First-principles data

[r²SCAN+U] Ba2LaPuO6 [P21/c]: n(Pu 6d) per atom summed over filled states = 1.7, centroid of the occupied Pu 6d PDOS (E_VBM = 0) = -2.83 eV, n(Pu 5f) per atom summed over filled states = 4.6, centroid of the occupied Pu 5f PDOS (E_VBM = 0) = -1.40 eV, n(O 2p) per atom summed over filled states = 4.9, centroid of the occupied O 2p PDOS (E_VBM = 0) = -1.86 eV
[r2SCAN meta-GGA] Ca2Rh3PdSn4 [P-4m2, tetragonal]: N(E_F) with SOC = 0.67 per eV per atom
[r²SCAN shifted to the HSE06 gap] K3Hg2ZnF9 [P-3m1, trigonal]: long-wavelength refractive index = 1.56, high-frequency dielectric constant = 2.42, index of refraction n for 589 nm light = 1.58, zero-frequency electronic birefringence Δn(0) = 0.000, Δn at 589 nm = 0.000, Abbe number V_d = 37
[r2SCAN meta-GGA] IrB [Cmcm]: N(E_F) with SOC = 0.11 per eV per atom, binding energy per atom relative to free atoms (SOC included) = 6.52 eV atom⁻¹